First-principles data

Fe_3/O-TiN(111) (full O layer on the next N sites), minimum-energy piled-up or vertical arrangement | r2SCAN+rVV10 (remark: an idealized termination) | d_min(Fe-Fe) in the cluster 2.29 Å | shortest adsorbate–O(surface) distance 2.01 Å | cluster net charge from Bader analysis 1.86 e | m_s of the cluster (Hirshfeld, net) 10.0 μB | cluster/support interaction energy with the isolated cluster kept at its adsorbed geometry (positive for attraction) 4.40 eV